Ba3CaRh4Ge4H4 [P4/mmm] by r²SCAN -> heat of formation -0.74 eV/atom
LiLaMg2 [P42/mmc] by r²SCAN -> heat of formation -0.08 eV/atom